r2SCAN+rVV10 predicts that AgGaSnS4 [I-4] has a volume of 23.6 Å3/atom.
r2SCAN meta-GGA gives LaZn3 [Pmmn] an unscreened plasma energy of the conduction electrons of 3.93 eV, a lowest unscreened intraband plasma energy over electric-field directions of 2.17 eV, a position of the lowest plasmon resonance of 11.88 eV, a plasmonic figure of merit −ε′/ε″ at 633 nm of 0.07, a percentage of solar radiation absorbed by an opaque slab of 38 % and a visible light transmission (VLT) through a 10 nm film of 24 %.